First-principles data

We ran scalar-relativistic ωB97M-V on an isolated pair of neutral V and Bi atoms (lowest electronic state found, relative to the separate atoms) (remark: not checked against measurements; lacks spin-orbit coupling, which matters here) and found that its pair interaction energy at an interatomic distance of 1 Å is 199.0 eV, its pair interaction energy at an interatomic distance of 1.1 Å is 133.6 eV, its pair interaction energy at an interatomic distance of 1.2 Å is 90.48 eV, its pair interaction energy at an interatomic distance of 1.3 Å is 60.16 eV, its pair interaction energy at an interatomic distance of 1.4 Å is 40.02 eV and its pair interaction energy at an interatomic distance of 1.5 Å is 26.49 eV.
We ran scalar-relativistic MP2 on a neutral Ge atom interacting with a neutral Sr atom in vacuum (lowest electronic state found, relative to the separated-atom limit) (remark: not checked against measurements) and found that its pair interaction energy at an interatomic distance of 1.5 Å is 20.70 eV, its pair interaction energy at an interatomic distance of 1.6 Å is 14.17 eV, its pair interaction energy at an interatomic distance of 1.8 Å is 6.716 eV, its pair interaction energy at an interatomic distance of 2 Å is 3.237 eV, its pair interaction energy at an interatomic distance of 2.2 Å is 1.526 eV and its pair interaction energy at an interatomic distance of 2.4 Å is -0.041 eV.
We ran scalar-relativistic MP2 on a neutral B atom interacting with a neutral Bi atom in vacuum (lowest electronic state found, relative to the separated-atom limit) (remark: not checked against measurements) and found that its pair interaction energy at an interatomic distance of 0.7 Å is 240.7 eV.
We ran scalar-relativistic ωB97M-V on a neutral As atom interacting with a neutral Bi atom in vacuum (lowest electronic state found, relative to the separated-atom limit) (remark: not checked against measurements) and found that its pair interaction energy at an interatomic distance of 0.8 Å is 620.3 eV, its pair interaction energy at an interatomic distance of 0.9 Å is 381.3 eV and its pair interaction energy at an interatomic distance of 1 Å is 237.3 eV.
When an isolated pair of neutral Rb atoms (lowest electronic state found, relative to the separate atoms) is calculated with scalar-relativistic PBE0 (remark: not checked against measurements), the pair interaction energy at an interatomic distance of 1.3 Å is 71.72 eV, the pair interaction energy at an interatomic distance of 1.4 Å is 51.55 eV, the pair interaction energy at an interatomic distance of 1.5 Å is 37.29 eV, the pair interaction energy at an interatomic distance of 1.6 Å is 27.14 eV, the pair interaction energy at an interatomic distance of 1.8 Å is 14.49 eV and the pair interaction energy at an interatomic distance of 2 Å is 7.761 eV.
When a neutral He atom interacting with a neutral F atom in vacuum (lowest electronic state found, relative to the separated-atom limit) is calculated with scalar-relativistic CCSD(T) (remark: not checked against measurements), the pair interaction energy at an interatomic distance of 1.2 Å is 2.420 eV, the pair interaction energy at an interatomic distance of 1.3 Å is 1.606 eV, the pair interaction energy at an interatomic distance of 1.4 Å is 1.059 eV, the pair interaction energy at an interatomic distance of 1.5 Å is 0.692 eV, the pair interaction energy at an interatomic distance of 1.6 Å is 0.447 eV and the pair interaction energy at an interatomic distance of 1.8 Å is 0.178 eV.
We ran scalar-relativistic Hartree-Fock on a neutral Co atom interacting with a neutral Nb atom in vacuum (lowest electronic state found, relative to the separated-atom limit) (remark: not checked against measurements) and found that its pair interaction energy at an interatomic distance of 1.2 Å is 40.90 eV, its pair interaction energy at an interatomic distance of 1.3 Å is 26.52 eV, its pair interaction energy at an interatomic distance of 1.4 Å is 18.07 eV, its pair interaction energy at an interatomic distance of 1.5 Å is 13.15 eV, its pair interaction energy at an interatomic distance of 1.6 Å is 9.976 eV and its pair interaction energy at an interatomic distance of 1.8 Å is 5.494 eV.
We ran scalar-relativistic r2SCAN on a neutral Se atom interacting with a neutral Cd atom in vacuum (lowest electronic state found, relative to the separated-atom limit) (remark: not checked against measurements) and found that its pair interaction energy at an interatomic distance of 0.3 Å is 9892.8 eV, its pair interaction energy at an interatomic distance of 0.35 Å is 6665.9 eV, its pair interaction energy at an interatomic distance of 0.4 Å is 4717.3 eV, its pair interaction energy at an interatomic distance of 0.45 Å is 3340.6 eV, its pair interaction energy at an interatomic distance of 0.5 Å is 2385.3 eV and its pair interaction energy at an interatomic distance of 0.6 Å is 1319.8 eV.
When a neutral Cs atom interacting with a neutral Pb atom in vacuum (lowest electronic state found, relative to the separated-atom limit) is calculated with scalar-relativistic LDA (remark: not checked against measurements; lacks spin-orbit coupling, which matters here), the pair interaction energy at an interatomic distance of 2 Å is 8.868 eV, the pair interaction energy at an interatomic distance of 2.2 Å is 3.836 eV, the pair interaction energy at an interatomic distance of 2.4 Å is 1.302 eV, the pair interaction energy at an interatomic distance of 2.6 Å is 0.079 eV, the pair interaction energy at an interatomic distance of 2.8 Å is -0.819 eV and the pair interaction energy at an interatomic distance of 3 Å is -1.326 eV.
When a neutral Zn atom interacting with a neutral Te atom in vacuum (lowest electronic state found, relative to the separated-atom limit) is calculated with scalar-relativistic LDA (remark: not checked against measurements), the pair interaction energy at an interatomic distance of 0.7 Å is 730.1 eV, the pair interaction energy at an interatomic distance of 0.8 Å is 444.0 eV, the pair interaction energy at an interatomic distance of 0.9 Å is 268.8 eV, the pair interaction energy at an interatomic distance of 1 Å is 163.1 eV, the pair interaction energy at an interatomic distance of 1.1 Å is 100.4 eV and the pair interaction energy at an interatomic distance of 1.2 Å is 62.67 eV.
When an isolated pair of neutral Ge and Pt atoms (lowest electronic state found, relative to the separate atoms) is calculated with scalar-relativistic Hartree-Fock (remark: not checked against measurements; lacks spin-orbit coupling, which matters here), the pair interaction energy at an interatomic distance of 1.6 Å is 9.654 eV, the pair interaction energy at an interatomic distance of 1.8 Å is 1.941 eV and the pair interaction energy at an interatomic distance of 2 Å is -0.670 eV.
We ran scalar-relativistic ωB97M-V on an isolated pair of neutral Cl and Mn atoms (lowest electronic state found, relative to the separate atoms) (remark: not checked against measurements) and found that its pair interaction energy at an interatomic distance of 0.2 Å is 8144.9 eV, its pair interaction energy at an interatomic distance of 0.25 Å is 5158.7 eV, its pair interaction energy at an interatomic distance of 0.3 Å is 3377.4 eV, its pair interaction energy at an interatomic distance of 0.35 Å is 2298.0 eV, its pair interaction energy at an interatomic distance of 0.4 Å is 1607.6 eV and its pair interaction energy at an interatomic distance of 0.45 Å is 1152.9 eV.
When a neutral Te atom interacting with a neutral I atom in vacuum (lowest electronic state found, relative to the separated-atom limit) is calculated with scalar-relativistic Hartree-Fock (remark: not checked against measurements), the pair interaction energy at an interatomic distance of 0.8 Å is 807.4 eV, the pair interaction energy at an interatomic distance of 0.9 Å is 516.8 eV, the pair interaction energy at an interatomic distance of 1 Å is 333.1 eV, the pair interaction energy at an interatomic distance of 1.1 Å is 219.3 eV, the pair interaction energy at an interatomic distance of 1.2 Å is 148.2 eV and the pair interaction energy at an interatomic distance of 1.3 Å is 102.2 eV.
We ran scalar-relativistic r2SCAN on a neutral Ca atom interacting with a neutral Se atom in vacuum (lowest electronic state found, relative to the separated-atom limit) (remark: not checked against measurements) and found that its pair interaction energy at an interatomic distance of 0.25 Å is 7494.1 eV, its pair interaction energy at an interatomic distance of 0.3 Å is 4872.7 eV, its pair interaction energy at an interatomic distance of 0.35 Å is 3355.6 eV, its pair interaction energy at an interatomic distance of 0.4 Å is 2412.9 eV, its pair interaction energy at an interatomic distance of 0.45 Å is 1728.3 eV and its pair interaction energy at an interatomic distance of 0.5 Å is 1240.7 eV.
We ran scalar-relativistic CCSD(T) on a neutral K atom interacting with a neutral Ag atom in vacuum (lowest electronic state found, relative to the separated-atom limit) (remark: not checked against measurements) and found that its pair interaction energy at an interatomic distance of 0.3 Å is 6245.5 eV, its pair interaction energy at an interatomic distance of 0.35 Å is 4239.7 eV, its pair interaction energy at an interatomic distance of 0.4 Å is 2962.5 eV, its pair interaction energy at an interatomic distance of 0.45 Å is 2141.8 eV, its pair interaction energy at an interatomic distance of 0.5 Å is 1589.2 eV and its pair interaction energy at an interatomic distance of 0.6 Å is 928.8 eV.
We ran scalar-relativistic MP2 on an isolated He⁰–He⁰ atom pair (lowest electronic state found, relative to the separated-atom limit) (remark: the same calculation in r2SCAN missed its lab check on noble gases' repulsion below 80 eV) and found that its pair interaction energy at an interatomic distance of 0.05 Å is 923.6 eV, its pair interaction energy at an interatomic distance of 0.07 Å is 603.3 eV, its pair interaction energy at an interatomic distance of 0.1 Å is 370.6 eV, its pair interaction energy at an interatomic distance of 0.125 Å is 267.3 eV, its pair interaction energy at an interatomic distance of 0.15 Å is 202.1 eV and its pair interaction energy at an interatomic distance of 0.2 Å is 127.4 eV.
When an isolated pair of neutral Mg and Te atoms (lowest electronic state found, relative to the separate atoms) is calculated with scalar-relativistic ωB97M-V (remark: not checked against measurements), the pair interaction energy at an interatomic distance of 1.2 Å is 46.93 eV, the pair interaction energy at an interatomic distance of 1.3 Å is 32.19 eV, the pair interaction energy at an interatomic distance of 1.4 Å is 22.24 eV, the pair interaction energy at an interatomic distance of 1.5 Å is 15.24 eV, the pair interaction energy at an interatomic distance of 1.6 Å is 10.17 eV and the pair interaction energy at an interatomic distance of 1.8 Å is 3.795 eV.
We ran scalar-relativistic Hartree-Fock on an isolated pair of neutral H and Al atoms (lowest electronic state found, relative to the separate atoms) (remark: not checked against measurements) and found that its pair interaction energy at an interatomic distance of 0.25 Å is 217.0 eV, its pair interaction energy at an interatomic distance of 0.3 Å is 149.7 eV, its pair interaction energy at an interatomic distance of 0.35 Å is 109.1 eV, its pair interaction energy at an interatomic distance of 0.4 Å is 83.06 eV, its pair interaction energy at an interatomic distance of 0.45 Å is 65.28 eV and its pair interaction energy at an interatomic distance of 0.5 Å is 52.31 eV.
When a neutral Rb atom interacting with a neutral Y atom in vacuum (lowest electronic state found, relative to the separated-atom limit) is calculated with scalar-relativistic PBE0 (remark: not checked against measurements), the pair interaction energy at an interatomic distance of 2.2 Å is 3.117 eV, the pair interaction energy at an interatomic distance of 2.4 Å is 1.595 eV, the pair interaction energy at an interatomic distance of 2.6 Å is 0.787 eV, the pair interaction energy at an interatomic distance of 2.8 Å is 0.324 eV, the pair interaction energy at an interatomic distance of 3 Å is 0.053 eV and the pair interaction energy at an interatomic distance of 3.25 Å is -0.112 eV.
When a neutral Ne atom interacting with a neutral Rb atom in vacuum (lowest electronic state found, relative to the separated-atom limit) is calculated with scalar-relativistic PBE0 (remark: not checked against measurements), the pair interaction energy at an interatomic distance of 1.1 Å is 46.30 eV, the pair interaction energy at an interatomic distance of 1.2 Å is 32.70 eV, the pair interaction energy at an interatomic distance of 1.3 Å is 23.26 eV, the pair interaction energy at an interatomic distance of 1.4 Å is 16.44 eV, the pair interaction energy at an interatomic distance of 1.5 Å is 11.51 eV and the pair interaction energy at an interatomic distance of 1.6 Å is 7.978 eV.
We ran scalar-relativistic CCSD(T) on a neutral Al atom interacting with a neutral Tc atom in vacuum (lowest electronic state found, relative to the separated-atom limit) (remark: not checked against measurements) and found that its pair interaction energy at an interatomic distance of 0.6 Å is 607.1 eV, its pair interaction energy at an interatomic distance of 0.7 Å is 371.2 eV, its pair interaction energy at an interatomic distance of 0.8 Å is 237.7 eV, its pair interaction energy at an interatomic distance of 0.9 Å is 153.5 eV, its pair interaction energy at an interatomic distance of 1 Å is 98.50 eV and its pair interaction energy at an interatomic distance of 1.1 Å is 62.88 eV.
We ran scalar-relativistic CCSD(T) on a neutral Mn atom interacting with a neutral Ta atom in vacuum (lowest electronic state found, relative to the separated-atom limit) (remark: not checked against measurements) and found that its pair interaction energy at an interatomic distance of 0.4 Å is 4516.1 eV, its pair interaction energy at an interatomic distance of 0.45 Å is 3132.8 eV, its pair interaction energy at an interatomic distance of 0.5 Å is 2233.6 eV, its pair interaction energy at an interatomic distance of 0.6 Å is 1201.9 eV, its pair interaction energy at an interatomic distance of 0.7 Å is 660.6 eV and its pair interaction energy at an interatomic distance of 0.8 Å is 364.6 eV.
When a neutral H atom interacting with a neutral Mn atom in vacuum (lowest electronic state found, relative to the separated-atom limit) is calculated with scalar-relativistic ωB97M-V (remark: not checked against measurements), the pair interaction energy at an interatomic distance of 0.25 Å is 392.6 eV, the pair interaction energy at an interatomic distance of 0.3 Å is 261.4 eV, the pair interaction energy at an interatomic distance of 0.35 Å is 178.2 eV, the pair interaction energy at an interatomic distance of 0.4 Å is 124.1 eV, the pair interaction energy at an interatomic distance of 0.45 Å is 88.35 eV and the pair interaction energy at an interatomic distance of 0.5 Å is 64.12 eV.
When an isolated pair of neutral Rb and Ba atoms (lowest electronic state found, relative to the separate atoms) is calculated with scalar-relativistic MP2 (remark: not checked against measurements), the pair interaction energy at an interatomic distance of 1.6 Å is 37.69 eV, the pair interaction energy at an interatomic distance of 1.8 Å is 20.61 eV, the pair interaction energy at an interatomic distance of 2 Å is 11.71 eV, the pair interaction energy at an interatomic distance of 2.2 Å is 6.725 eV, the pair interaction energy at an interatomic distance of 2.4 Å is 4.200 eV and the pair interaction energy at an interatomic distance of 2.6 Å is 2.866 eV.